FeNi4GaTe2 (iron nickel gallium telluride) [R3m, No. 160]
functional: DFT-r2SCAN
maximum magnetic moment on an individual atom: 3.27 Bohr magnetons
saturation magnetization: 0.00 T
abs(P(E_F)): 0.00 %
energy of the lowest non-ferromagnetic order relative to the ferromagnetic state: -89 meV per magnetic atom

chalcopyrite beryllium silicon nitride [I-42d, No. 122]
functional: diffusion Monte Carlo on cohesion (with LDA's fixed nodes, against r2SCAN)
DMC correction to E_coh: -0.06 eV per atom

intermetallic TiSn3 [Cmce, No. 64], NSP calculation
functional: DFT-r2SCAN
density: 6.65 g cm⁻³
atomisation energy per atom: 3.65 eV per atom
density of states at the Fermi level: 0.678 per eV per atom

CuZrS2 (copper zirconium sulfide) [P3m1, No. 156]
functional: DFT-r2SCAN
formation enthalpy: -1.19 eV per atom

CaScCCl [P6_3mc, No. 186], (10-10) slab
functional: DFT-r2SCAN
surface energy per unit area: 0.86 J/m²

CoWO3(BO3) [C2/m, No. 12]
functional: r2SCAN+U
remark: the magnetic order is undecided
maximum magnetic moment on an individual atom: 2.80 Bohr magnetons
saturation magnetization: 0.00 T

ScTi3O6 (scandium titanium oxide) [P1, No. 1]
functional: r2SCAN+U
calculated E_g^dir: 1.30 eV

CuPt-ordered InGaP2
functional: DFT-r2SCAN
bulk modulus B_0: 75 GPa

Li2RuNbO6 (lithium ruthenium niobium oxide) [Pc, No. 7], (201) slab
functional: DFT-r2SCAN
remark: may be polar
surface energy per unit area: 1.30 J/m²

Mo(N3)2 [P-3m1, No. 164], (0001) slab
functional: DFT-PBEsol
WF: 5.27 eV

Co3Si4O10F2 [P-1]
functional: r2SCAN+U+rVV10
G: 28 GPa
E-modulus: 75 GPa

ilmenite TiSnO3, (0001) slab
functional: DFT-r2SCAN
surface energy per unit area: 0.03 J/m²

Pd3TiO5 [P2/m], (001) surface
functional: learned potential, on a structure that it relaxed and DFT didn't
hydrogen adsorption energy predicted by a machine-learning interatomic potential on a structure optimised by the potential rather than by DFT: -0.63 eV
H2O adsorption energy E_ads by machine-learned force field (MLFF-optimised geometry, not re-optimised with DFT): -1.04 eV
E_ads(H) − E_ads(H2O) (ML potential energies and geometry, not DFT-relaxed): 0.41 eV

TbCr3Te3 [P-3m1]
functional: DFT-r2SCAN
density: 6.61 g cm⁻³
E_compound − E_competing phases: 416 meV atom⁻¹
density of states at the Fermi level: 0.46 per eV per atom

TiV2O4 (titanium vanadium oxide) [Fd-3m, No. 227], (311) slab
functional: r2SCAN+U
surface energy per unit area: 1.62 J/m²

Re2Si (rhenium silicide) [Fddd, No. 70]
functional: DFT-r2SCAN
formation enthalpy: -0.09 eV per atom